Calculated properties

[GGA-PBEsol] AgBi2S3Cl in P21/m, No. 11, biaxially strained by +1% in the (001) plane: longest distance from Bi to its first shell of neighbours = 3.231 Å, strain normal to the (001) plane = -1.142 %
[r²SCAN] parkerite-type Pd3Bi2Se2, [001] axis strained uniaxially by +1.5%: longest distance from Bi to its first shell of neighbours = 3.068 Å, mean transverse strain = -0.540 %
[HSE06] bismuth niobate (BiNbO4) in Cmc21, No. 36: longest distance from Bi to its first shell of neighbours = 2.791 Å
[r²SCAN] Sr2ZnPBi in Cmc21, No. 36, P = 8 GPa: longest distance from Bi to its first shell of neighbours = 3.300 Å, change in volume = -13.77 %